At the RPBE on rescaled rev-vdW-DF2 geometries level, outward migration of nitrogen at the Ni/Si-terminated (010) surface of NiSi (axes b < a < c, weakest-bound atom of a 5.2 N atoms/nm² adlayer (3 per cell), rest left on the surface, from its most stable site within 2.15 Å below the surface to its most stable surface site) (remark: not checked against measurements) shows a zero-point-exclusive overall barrier height of 0.17 eV.
At the ωB97M-V/SMD//B3LYP-D4 level, aqueous-phase rupture of the Si–O linkage by H2O in gallium silicate modeled as the cluster SiF₃-OGa(OH)₂(H₂O) (associative reaction in pure water with 3 more waters included explicitly) (remark: this method missed its lab check; includes the metal's uptake of water; the metal may hold too few waters; forms with a further bridge, which can be much lower, were left out) shows a product complex (PC) electronic energy relative to infinitely separated reactants of -81.5 kJ mol⁻¹.
At the r²SCAN molecular dynamics level, one impact of a neutral 50 eV Ar atom on fluorinated monoclinic HfO2(-111), with 18.3 F per nm², after adding 6.1 HF per nm² (incident along the normal, on a line that passes 1.12 Å from H 2.2 Å below the top and 0.58 Å from O 2.9 Å below the top, slab at 0 K, at the moment of the greatest force on the projectile) (remark: one trajectory, not a mean) shows a net force on the projectile of 36.1 eV/Å, a distance r from the incident particle to the nearest Hf atom of 1.75 angstrom and a depth of the impinging particle referenced to the topmost atom of the host (positive downwards) of 2.49 angstrom.
At the r²SCAN+rVV10 level, Sb₂Te₃ (R3̄m) (tetradymite structure, uniaxial tension along [21̄1̄0], other stresses relaxed) (remark: not checked against measurements; approximate; only a few wavevectors were tested) shows an ideal strength (true stress, limited by phonon instability) of 2.57 GPa and a tensile ε_eng at instability onset of 5.2 %.
According to PW6B95-D3(BJ)//ωB97X-D3(BJ), an intermediate of the gas-phase ligand exchange Ti(N(CH3)2)3Cp + AlH3 → TiH(N(CH3)2)3 + AlH2Cp (singlet state, after bond formation but before bond cleavage) (remark: not checked against measurements) has an enthalpy relative to the separated reactants at 298 K of -24.7 kJ mol⁻¹.
According to HSE06-D3(BJ)//r²SCAN+rVV10, the reaction O-H* + Ir(EtCp)(cod) → O-Ir(cod)* + EtCpH (first ligand exchange; cod = 1,5-cyclooctadiene) on OH-terminated α-cristobalite SiO₂(101), 4.9 single SiOH/nm² (surface cell area 1.63 nm²) (remark: r2SCAN+rVV10 missed its lab check on barriers; the path ends above the lowest product, and the step's own rise may be far lower; the saddle may be that of another motion) has an overall energy barrier including desorption (largest rise from any state to a later one) of 2.54 eV.
According to optB88-vdW on rev-vdW-DF2 geometries, an ordered monolayer of the sulfonic acid C12H26O3S (R-SO3H → RSO3* + ½ H2, R = dodecyl) on unmodified RuAl (110) surface (molecular coverage 3.99 nm⁻², 1 per periodic cell) (remark: not checked against measurements; r2SCAN+rVV10's magnetism here may be an artefact; noisy by about 0.05 eV) has a Φ_bare of 4.92 eV.
At the RPBE on r²SCAN geometries level, vacancy-mediated migration of Zn in IrSi (Pnma) (substitutional on the Si site, paired with a Si vacancy, b < a < c setting) (remark: not checked against measurements) shows an Eb(solute–vacancy), with Eb > 0 for attraction of 0.24 eV.